Simulation summary

[RPBE//rev-vdW-DF2] the reaction Ir(Me-amd)(CO)2* → Ir(CH3NC(CH3)NCH2)(CO)2* + H* on Ir(111) precovered with 11.2 Al per nm², 1.61 nm² cell, Me-amd: N,N'-dimethylacetamidinate (remark: the barrier may be far too high, as the path may not begin at the reactant's lowest pose; the search may have missed a lower arrangement of the layer; only an estimate, as no saddle converged; it binds differently on the clean surface): ΔETS relative to the clean surface (gas-phase reference for both) = -0.40 eV
[r2SCAN+rVV10//rev-vdW-DF2] dissociation of adsorbed CH₃OH to adsorbed CH₂OH and H on Mo(110) with 2.3 preadsorbed acetylacetonate ligands per nm², 1.75 nm² cell, acac: acetylacetonate (remark: the same calculation in rev-vdW-DF2 missed its lab check on clean surfaces' barriers; the layer has a lower arrangement that the search missed; the barrier may be too high, as the path starts above the reactants' lowest state; the clean surface's cell may differ in width): ΔETS relative to the clean surface (gas-phase reference for both) = 0.29 eV